- a-In–Ga–Zn–O with cation ratio In:Ga:Zn = 2:3:1, O atom (of a hydroxyl; neighbours In at 2.23 Å (which has 6 O), In at 2.26 Å (5 O), In at 2.40 Å (6 O); H at 0.984 Å; 0.98 Å from the defect) at interstitial H (charge +1; as a hydroxyl; nearest metals Ga at 2.5 Å, In at 2.6 Å, In at 2.6 Å, In at 2.8 Å and Zn at 3.2 Å), spectrum broadened by 1 eV, photon energies calibrated using the experimental ZnO peak: r²SCAN with a full core hole (remark: such values missed their lab check; a learned potential made the glass; includes a lasting rearrangement of the glass) E_onset (O K-edge, σ = 0.25 Mb) 533.46 eV, absorption-weighted mean photon energy ⟨E⟩ at the O K edge from 528 to 548 eV 538.97 eV, location of the 1st of 3 maxima in the O K-edge absorption cross-section 534.9 eV, O K-edge photoabsorption peak location (no. 2 of 3) 536.6 eV, energy of the 3rd of 3 peaks in the O K-edge XAS spectrum 538.3 eV
- a-In–Ga–Zn–O with cation ratio In:Ga:Zn = 2:1:1, O atom (neighbours Ga at 1.89 Å (which has 4 O), In at 2.09 Å (5 O), In at 2.11 Å (5 O)), defect-free, melt-quenched sample 6, broadened by 1 eV, energy scale aligned to the experimental peak of ZnO: r²SCAN with a full core hole (remark: such values missed their lab check; a learned potential made the glass) E_onset (O K-edge, σ = 0.25 Mb) 531.82 eV, absorption-weighted mean photon energy ⟨E⟩ at the O K edge from 528 to 548 eV 538.55 eV, location of the 1st of 2 maxima in the O K-edge absorption cross-section 533.0 eV, O K-edge photoabsorption peak location (no. 2 of 2) 537.9 eV